First-principles data

HfZnGa (P-6m2) by r2SCAN meta-GGA -> mean atomic volume 16.6 A^3/atom
RuMgSb (Pnma) by r2SCAN meta-GGA -> Ru–Sb nearest-neighbor distance 2.59 Å, Mg–Ru nearest-neighbor distance 2.81 Å
Na2ZrSe2S (C2/m) by r2SCAN meta-GGA -> electron occupation of the 4d subshell per zirconium atom 2.5, electron occupation of the 4p subshell per selenium atom 4.9, VBM-referenced center of mass of the occupied Se 4p partial DOS -1.70 eV, electron occupation of the 3p subshell per sulfur atom 4.9, VBM-referenced center of mass of the occupied S 3p partial DOS -2.24 eV
Ag<sub>3</sub>Na<sub>2</sub>RbAs<sub>2</sub> (R-3m) by r²SCAN+rVV10 -> electron DOS mass m<sub>de</sub> 0.43 m0, 300 K effective density of conduction-band states N<sub>C</sub> 7.1e+18 cm⁻³, spacing of the two lowest CBs 0.76 eV, effective mass of holes 0.43 m0, m*<sub>DOS</sub>,h 0.72 m0, 300 K effective density of valence-band states N<sub>V</sub> 1.5e+19 cm⁻³